When Mo2S3Se in P-6m2 (P-6m2 order with 20% unlike pairs) is calculated with PBE+D3(BJ), the energy difference ΔE with respect to the P3m1 ordered configuration is 1.033 meV atom⁻¹. When Ta₅Ge₃ in I4/mcm, tetragonal (biaxially strained by +2.4% in the (001) plane) is calculated with DFT (PBEsol), the DOS within ~0.4 eV of EF is 0.396 states/eV per atom, the strain energy per atom is 21.51 meV atom⁻¹ and the avg. in-plane stress (+ = tension) is 8.451 GPa. We ran r2SCAN+rVV10 on B₂NSb in C2/m, monoclinic (remark: doubtful: the cells may differ in a second way, such as a distortion that only some of them made, so their differences needn't come from the stated change) and found that its mass density is 5.064 g/cm^3, its average nearest-neighbor distance is 1.695 angstrom and its ⟨d⟩ from the Sb site to its 3 NNs is 2.387 angstrom. We ran DFT (PBE) on Zr2Sn3O10 in Cmmm (remark: without LO-TO splitting) and found that its top zone-centre optical mode is 722 1/cm.